ScAlN2 (R-3m), (11-20) surface, 6.1 Å film by PBEsol → ionization energy 3.86 eV
ordered Mg0.4Zn0.6O (Imm2, no. 44), N on the O site (NO) (next to 3 Mg and 1 Zn), with 20% nitrogen by r2SCAN → cell length a 3.187 Å, unit-cell parameter b 16.05 Å, cell length c 4.722 Å, average distance from the impurity site to the 4 nearest atoms 2.031 Å, volume change per atom 2.005 %
ordered Hf0.5Zr0.5Se2 (P-3m1, no. 164), Bi on the Se site (BiSe) (site 1 of 4), 1 out of 24 by rev-vdW-DF2 (remark: doubtful: the moment doesn't fit the electron count, so bands are partly filled on this k-mesh) → net μ_spin per cell 0.803 μB, largest on-site spin moment 0.168 μB
AlB2-type NbB2 (P6/mmm, no. 191), Mo on the Nb site (MoNb), 1 out of 8 by vdW-DF-C09 → DOS near EF (about ±0.4 eV) 0.336 states/eV per atom
ordered Ge0.5Si0.5O2(100) slab (P-421m, no. 113), 4.3 Å thin film by PBEsol → ionization energy 8.68 eV
Mg2OsH6 (Fm-3m, no. 225), Na on the Mg site (NaMg), 1 out of 8 by PBEsol → net μ_spin per cell 1 μB, largest on-site spin moment 0.228 μB
TaW3Si8 (P4/mmm, no. 123), Nb on the W site (NbW) (site 2 of 2), 1 out of 6 by PBEsol → DOS near EF (about ±0.4 eV) 0.228 states/eV per atom
ordered In0.25Ga0.75Te0.5S0.5 (P3m1, no. 156), neutral interstitial H atom (H_i), 32-atom supercell, referenced to the pure elements by LDA (remark: doubtful: it includes the strain energy of another functional's geometry) → ΔEf 0.78 eV
ζ-Fe2N-type W2C(001) slab, 10.4 Å thin film by PBEsol → surface formation energy 3.75 J/m²
YScO3(11-20) slab (P3m1, no. 156), 3.5 Å thin film by PBE → ionization energy 5.01 eV
Hf3ZrTi2N6 (P-1, no. 2), vanadium on the Ti site, 1 out of 4 by PET-OMat-S (machine-learned potential) → substitutional energy 1.56 eV
Co3Ge2(11-20) slab (P-6m2, no. 187), 7.9 Å thin film by r2SCAN+rVV10 → net spin moment 0.81 μ_B/atom
cubic Ag2O, neutral O vacancy defect (VO), 48 atoms per supercell by LDA → calculated max. energy gap near EF 0.541 eV, calculated HOMO-LUMO gap 0.541 eV [lab value: undoped Ag2O (Pn-3m): band gap 1.2 eV (approximate value)]
TaVSn2S6TeSe (P3m1, no. 156) by r2SCAN → calculated VBM–CBM gap 0.00 eV
Ni2P2As3F3 (Cm, no. 8), freestanding sheet, 2L by rev-vdW-DF2 → calculated VBM–CBM gap 0.00 eV
Ge3Hf3N8 (P-6, no. 174), Al on the Ge site (AlGe), 1 out of 6 by PBE → cell length a 8.581 Å, cell length c 3.286 Å, average distance from the impurity site to the 4 nearest atoms 1.911 Å, volume change per atom 0.237 %
ordered Hf0.5Ti0.5IrSi2 (Pm, no. 6), neutral Si vacancy defect (VSi) (site 4 of 4), 32 atoms per supercell by r2SCAN → average outward displacement of the defect's nearest neighbors -0.084 Å, largest atomic shift in the host crystal 0.764 Å
ordered Hf0.5Ti0.5TaSi4 (Pm, no. 6), neutral Ta vacancy defect (VTa) (site 1 of 2), 24 atoms per supercell by r2SCAN → DOS near EF (about ±0.4 eV) 0.235 states/eV per atom
In5AlP6 (Pm, no. 6), As on the P site (AsP) (site 3 of 6), 1 out of 12 by HSE06@PBE → calculated max. energy gap near EF 1.305 eV, calculated HOMO-LUMO gap 1.305 eV
Ti4VN5(001) slab (Immm, no. 71), 14.8 Å thin film by LDA → workfunction 3.48 eV
CaGaGeH (P3m1), (11-20) surface, 6.2 Å film by LDA → calculated direct band gap 0.496 eV
ZnSnO3 (C2/m) by PBE → average electron effective mass 0.16 m_e
1T-HfS2 by PBE (remark: doubtful: it includes the strain energy of another functional's geometry) → formation enthalpy -1.58 eV/atom
NbC(110) slab (F-43m, no. 216), 3.4 Å thin film by SevenNet-0 (machine-learned potential) → surface formation energy 2.02 J/m² [lab value: NbC (Fm-3m): mean surface energy 2.35 J/m²]
RuNiSi4 (P4/mmm, no. 123) by PBE → volume 14.3 Å3/atom
ordered Si0.5Ge2.5N4 (Pm, no. 6) by PBEsol (remark: doubtful) → formation enthalpy -0.38 eV/atom
ordered Sn0.25Ge0.75 (P63mc, no. 186), In on the Ge site (InGe) (next to 3 Ge and 1 Sn), 1 out of 24 by LDA → substitutional energy 0.30 eV
ordered Zr0.5Ti0.5Se0.5S2.5 (Pm, no. 6) by PET-OMAD-S+D3(BJ) (machine-learned potential) (remark: without LO-TO splitting) → highest optical phonon frequency at Γ 487 1/cm
NaInS2 (R-3m) by PBE → calculated direct band gap 2.068 eV
AlNbO4(100) slab (P21, no. 4), 4.9 Å thin film by PBEsol → ionization energy 7.60 eV
NiAsSe (P213) by r2SCAN (remark: doubtful: it includes the strain energy of another functional's geometry) → formation enthalpy -0.32 eV/atom
ordered In0.5Al0.5Sb (P-4m2, no. 115), Te on the Sb site (TeSb), 1 out of 16 by r2SCAN → cell length a 4.507 Å, cell length c 6.419 Å, average distance from the impurity site to the 4 nearest atoms 2.864 Å, volume change per atom 1.207 %